PBE0-D3(BJ)/SMD//B3LYP-D4 gives the rupture of the Ti–N bond of Ti(OH)3-NHTi(OH)3 (a molecular model of the oxidised surface of titanium nitride) by the H2PO4⁻ anion in water (explicit solvation by 3 further H2O, 1 mol dm⁻³ etchant, mechanism in which the metal first coordinates the new ligand) (remark: this method missed its lab check; includes the metal's uptake of water; the metal may hold too few waters; forms with a further bridge, which can be much lower, were left out) a G_rel of the reactant complex (RC) at 25 °C, with the infinitely separated reactants set to zero of -24.4 kJ/mol, a ΔG‡(TS1) vs. separated reactants (Ti–O formation, 25 °C) of -6.0 kJ/mol, a relative Gibbs energy of intermediate 1 (bond intact, new group other than H2O on the metal center, 25 °C, separated reactants = 0) of -63.8 kJ/mol, a ΔG‡(TS2) with respect to the separated reactants for Ti–O bond formation at 25 °C of -40.6 kJ/mol, a Gibbs free energy change at 25 °C from the separated reactants to the second intermediate, with the bond intact and a new non-water ligand on the metal center of -53.6 kJ/mol and a Gibbs energy ΔG of the Ti–N bond-breaking transition state TS3 at 25 °C referenced to infinitely separated reactants of -40.1 kJ/mol.
r2SCAN gives a Si vacancy with added 4 H near the interface of Si3N4 on Si(001) (z = 3.8 Å into Si, with z = 0 at interface 1) (remark: one site in one model; the defect moves or rebonds away from this site; includes a wider rearrangement of the stack; the carrier is trapped on other atoms nearby; not checked against measurements) a binding energy (positive if bound) relative to 4 separate atoms of interstitial H 8.5 Å into the Si (Fermi level at the VBM of Si) of 6.64 eV.
HSE06 on r²SCAN geometries gives the 60 Zn atoms in amorphous In-Zn-O with In:Zn = 1:5 (melt-quench model no. 6, without defects) (remark: such values missed their lab check; a learned potential made the glass) an overall mean magnitude of the ⁶⁷Zn NMR quadrupolar coupling C_Q of 21.3 MHz, a ⁶⁷Zn QCC C_Q (mean magnitude over the 5 atoms with oxygen coordination number 3) of 51.4 MHz, a ⁶⁷Zn QCC C_Q (mean magnitude over the 50 atoms with oxygen coordination number 4) of 19.0 MHz and a ⁶⁷Zn QCC C_Q (mean magnitude over the 5 atoms with oxygen coordination number 5) of 13.8 MHz.
HSE06 on r²SCAN geometries gives a Ga atom (bonded to 4 O; 3.35 Å from the defect) at interstitial H (charge +1; as a hydroxyl; nearest metals Ga at 2.5 Å, Ga at 2.5 Å, In at 2.8 Å, In at 2.8 Å and Ga at 3.2 Å) in amorphous InGaZnO4 (remark: such values missed their lab check; a learned potential made the glass; includes a lasting rearrangement of the glass) a ⁷¹Ga quadrupole coupling constant (C_Q) of 28.9 MHz.
PBEsol predicts that diffusion of the pair of substitutional C and a vacancy on N sites along the Σ13 (510)[001] symmetric tilt grain boundary in rock-salt TiN (remark: not checked against measurements) has a barrier height for diffusive migration along [001] of 2.63 eV, a barrier height for diffusive migration along [1-50] of 4.03 eV, an excess migration barrier over bulk for the easiest direction of -1.79 eV and a migration barrier in the easiest direction minus the bulk's, plus the segregation energy of -1.95 eV.
r2SCAN gives an O atom (bonded to 4 Zn; 3.25 Å from the defect) at interstitial H (charge -1; as a hydroxyl; nearest metals Zn at 2.3 Å, Zn at 2.4 Å, Zn at 2.5 Å, Ga at 2.5 Å and Zn at 2.7 Å) in amorphous Ga-Zn oxide (Ga:Zn = 1:5) (remark: such values missed their lab check; a learned potential made the glass; metals trap two of the electrons, and in HSE06 such forms are almost never as stable as charge +1; includes a lasting rearrangement of the glass) a ¹⁷O NMR quadrupolar coupling parameter C_Q of 1.13 MHz and a quadrupole asymmetry parameter η of 0.69.
HSE06 gives As on Ge's site next to F on O's site in rutile GeO2 (P42/mnm) (charge +1, spin 1/2, about Cs symmetry, nucleus: As with 5 O at 1.78 to 1.94 Å, part of the defect and with the most spin) (remark: this charge is never the stable one; the isotropic part lacks core polarization; in a test radical the isotropic part was over 25% off the all-electron value) an arsenic-75 hyperfine tensor eigenvalue with the smallest absolute value of 6914 MHz, a ⁷⁵As hyperfine principal component A2 (ordered by magnitude) of 6923 MHz and a ⁷⁵As A-tensor principal value A3 (ordered by increasing magnitude) of 7100 MHz.
r2SCAN gives a Zn atom (bonded to 4 O at 1.92 to 1.99 Å) (the lower in coupling of 2 such) in amorphous In-Zn-O with In:Zn = 1:3 (melt-quench model no. 6, without defects) (remark: such values missed their lab check; a learned potential made the glass; the sign means little, as η is near 1) a ⁶⁷Zn C_Q of -9.0 MHz and a quadrupole asymmetry parameter η of 0.99.
r²SCAN with a full core hole gives an O atom (neighbours Ga at 1.86 Å (which has 4 O), Ga at 1.89 Å (5 O), In at 2.10 Å (5 O); 2.72 Å from the defect) at an O vacancy (charge 0; the missing O was bonded to 2 Ga; nearest metals Ga at 1.6 Å, Ga at 1.7 Å, Ga at 2.6 Å, In at 3.3 Å and In at 3.5 Å) in amorphous In-Ga oxide (In:Ga = 1:2) (1 eV broadening, energy scale calibrated to ZnO's measured peak) (remark: such values missed their lab check; a learned potential made the glass) an oxygen K-edge photoabsorption onset (defined by σ reaching 0.25 Mb) of 532.44 eV, an E_centroid (O K-edge XAS, 528–548 eV) of 538.92 eV, a 1st peak energy in O K-XANES (of 3 peaks) of 534.3 eV, an energy of the 2nd of 3 peaks in the O K-edge XANES of 538.8 eV and an energy of the 3rd of 3 absorption maxima at the oxygen K edge of 546.5 eV.
HSE06 gives a titanium-for-aluminum substitution complexed with a zirconium-for-aluminum substitution (Ti_Al–Zr_Al) in w-AlN (charge 0, spin 1, about Cs symmetry, nucleus: Ti with 4 N at 1.99 to 2.10 Å, part of the defect and with the most spin) (remark: transition-metal guests' couplings missed their lab check; the ground state is unsure; much of the isotropic part may be the PAW potential's error; the orbital term is left out, and may be large) a ⁴⁷Ti isotropic hyperfine coupling constant of 17.1 MHz.
harmonic transition-state theory on optB88-vdW//rev-vdW-DF2 gives the reaction SiH3N(CH3)2* → SiH2N(CH3)2* + H* on Ni/Si-terminated NiSi(111) precovered with 1.9 (EtCp) per nm² (slab area 1.54 × 10⁻¹⁴ cm² per cell) (remark: the same calculation in rev-vdW-DF2 missed its lab check on clean surfaces' barriers; the saddle has no imaginary mode on a rigid slab; any barrier to entering the layer is left out; the saddle is mainly another motion than the bond's breaking; may be too fast, as any rise to the separated fragments isn't counted) a log₁₀ of the reaction probability per gas-surface collision at 300 °C, without blocking by the layer of -0.5.
PBEsol ΔSCF on HSE06 geometries gives an O atom (bonded to 3 La at 2.26 to 2.37 Å; 3.8 Å from the defect's centre; 6.2 Å into the amorphous La2O3 from the interface) at an O vacancy (charge +1; spin moment 1 μB; 3.5 Å into the amorphous La2O3 from the interface) in a stack of amorphous La2O3 on amorphous HfO2 (remark: atoms' shifts narrowly missed their lab check; one small model of the interface) an initial-state O 1s CLS vs. the mean line of the defect-free a-La2O3 interior of -0.12 eV and a final-state contribution to the O 1s core-level shift relative to the mean line inside defect-free amorphous La2O3 of -0.06 eV.
LDA predicts that polar orthorhombic (Pca21) Hf0.75Zr0.25O2 with Ga on 12.5% of the cation sites and compensating vacancies on 3.12% of the O sites (stress-free, one quasi-random Hf21Zr7Ga4O62 cell) has a mean static relative permittivity at constant strain of 23.8, a long-axis (a) static dielectric constant, strain-clamped of 19.7, a constant-strain static dielectric constant, b-axis component of 24.3 and a static dielectric constant along the polar c axis at fixed strain of 27.4.
r²SCAN on PBEsol geometries gives amorphous-phase Ti60Al15N25 (melt-quench model) (remark: a learned potential made the glass) a DOS at EF of 0.66 states/(eV atom).
transition-state theory on r²SCAN+rVV10 gives the reaction Si-O + H2S → Si-SH + H-O of one molecule with one Si-O bond in borophosphosilicate glass with three B and two P to 14 Si (modelled as Si28B6P4O75) (at one 1.61 Å bond picked as typical, with the attacked Si bonded to 4 O, and the leaving O to 2 Si at an angle of 150° to the bond) (remark: not checked against measurements; the glass is a bond-switching model; no tunnelling or back reaction) a log10 of the attempt frequency in s⁻¹ at 25 °C, including the zero-point energy factor of 11.5, a decadic logarithm of the rate coefficient in s⁻¹ for a molecule in the site neighbouring the bond at 400 °C of -7.8, a reaction rate per bond at 400 °C in equilibrium with a gas reservoir at 1 bar (log10 of the value in s⁻¹) of -12.7, a log10 of the attempt frequency in s⁻¹ at 400 °C, including the zero-point energy factor of 11.2, a decadic logarithm of the rate coefficient in s⁻¹ for a molecule in the site neighbouring the bond at 900 °C of 0.2 and a reaction rate per bond at 900 °C in equilibrium with a gas reservoir at 1 bar (log10 of the value in s⁻¹) of -5.3.
r²SCAN+rVV10 predicts that hydroxylated wurtzite ZnO(0001) (5.6 bridging OH per nm²) with adsorbed BF3 (molecular adsorption, coverage 0.92 nm⁻²) (remark: the slab has an unscreened polarization field; a bond of the surface opens) has a Bader net charge on the adsorbed molecule or its fragments of -0.06 e and a vacuum level shift upon adsorption of 1.68 eV.
optB88-vdW//rev-vdW-DF2 predicts that the reaction SiH3CH3* → SiH2CH3* + H* on Si-terminated tetragonal MoSi2(112) precovered with 1.8 C6H6 per nm² (1.65 nm² cell) (remark: the same calculation in rev-vdW-DF2 missed its lab check on clean surfaces' barriers; any barrier to entering the layer is left out) has an ETS relative to the gas-phase reactant of 0.11 eV.
HSE06 on r²SCAN geometries predicts that an In atom (bonded to 6 O at 2.07 to 2.63 Å) in amorphous In-Ga-Zn oxide (In:Ga:Zn = 2:1:2) (defect-free, quenched sample 6) (remark: such values missed their lab check, which had only other elements; a learned potential made the glass) has a ¹¹⁵In C_Q of -111 MHz.
PBEsol ΔSCF on r²SCAN+rVV10 geometries predicts that a C atom (bonded to 3 H and C; one of 4 alike) of intact adsorbed Si(OEt)4 on Al(111) (clean surface) (adsorbed at a surface density of 0.91 × 10¹⁴ per cm²) (remark: its lab check passed, but had no case like this; the hole is probably overscreened in this small cell; a charge-transfer final state, so the main line may lie higher) has a C 1s binding energy (referenced to the Fermi level, calibrated to one measured line) of 286.33 eV.
harmonic transition-state theory on r²SCAN+rVV10//rev-vdW-DF2 gives the reaction Ir(hfac)(CO)2* → Ir(CO)2* + hfac* on Ir(211) precovered with 7.7 NH per nm² (1.82 nm² cell, hfac: hexafluoroacetylacetonate) (remark: the same calculation in rev-vdW-DF2 missed its lab check on clean surfaces' barriers; the barrier may be far too high, as the path may not begin at the reactant's lowest pose; DFT didn't follow the whole path; may be too fast, as any rise to the separated fragments isn't counted) a log₁₀ of the reaction probability per gas-surface collision at 300 °C, without blocking by the layer of 0.0.
r²SCAN-D4/SMD//B3LYP-D4 gives the aqueous cleavage of the Sn-O bond of Sn(CH3)2(OH)-OSn(OH)2CH3 (a cluster model of a tin-oxo resist) by acid hydrolysis with H3O⁺ (3 further explicit waters, etchant at 1 mol/L, hydrolysis) (remark: this method missed its lab check; includes the metal's uptake of water; the metal may hold too few waters; forms with a further bridge, which can be much lower, were left out) a G_rel of the reactant complex (RC) at 25 °C, with the infinitely separated reactants set to zero of -33.3 kJ/mol and a free energy of the product complex with respect to the isolated reactants at 25 °C of -29.2 kJ/mol.
HISS predicts that a Si dangling bond (backed by one Ge, one O and one Si) near the interface of SiO2 on Si0.5Ge0.5(001) strained to Si (0.7 Å into the Si0.5Ge0.5 from interface 2, total charge 0, reaction: Si-H + H2O → Si-OH + H2) (remark: one path at one site in one model; the bonds that change differ from those named; an end point may not be fully relaxed; not checked against measurements) has an initial-state energy relative to the isolated neutral passivated site and gas-phase H2O of 0.39 eV, an energy of the transition state with respect to a lone neutral passivated site and a free H2O molecule of 2.15 eV and an energy of the final state with respect to the neutral passivated site alone and a free H2O molecule of 0.51 eV.
r²SCAN on r²SCAN+rVV10 geometries gives an O atom (bonded to C; O-C 1.16 Å) of intact adsorbed dicobalt hexacarbonyl tert-butylacetylene on β-Si3N4 (0001) surface without adsorbates (adsorbed at a surface density of 0.67 × 10¹⁴ per cm²) (remark: the surface is metastable, as it has a lower form; partly dissociated, with a bond stretched by over 18%; at best metastable, as a reacted form is lower; a bond of the surface opens) a Bader atomic charge q(O) in the electronic ground state of -1.17 e, a Bader charge on core-ionised O, counting the hole's positive charge of -0.72 e and an adsorbate's uptake of Bader electrons in response to core ionisation (overstates the charge transfer) of 0.43.
RPBE//r²SCAN+rVV10 predicts that the etch step (*Ge)(*Si)(*SiCl)GeCl + H(g) → (*Ge)(*Si)GeHCl + *SiCl• (H• breaking the Ge-Si dimer bond, from the Ge side) on Si0.5Ge0.5(100)-(2×1), with one Cl on each dimer atom (at a site with one Ge that starts bonded to Cl at 2.16, Si at 2.41, Si at 2.47 and Ge at 2.44 Å, whose 2.47 Å bond breaks, 1.22 nm² cell) (remark: not checked against measurements; one random arrangement of the alloy) has a reaction energy from separated reactants to product of -0.92 eV.